Computed values

compound	symmetry	method	spectral width of the hyperbolic regime [eV]	average interband ε₂ between 800 and 2500 nm
tetragonal TmRh₂Si₂	I4/mmm, no. 139	DFT-r2SCAN	0.00	32